DFT results

the hafnium titanium vanadium oxide HfTiV2O8 (Cmm2, orthorhombic) (biaxial ε_∥ = +2%, (010) plane) was studied in r2SCAN meta-GGA, where its longest V bond length in the first coordination shell equals 1.974 Å and its relative change in the (010) interplanar spacing equals -0.228 %.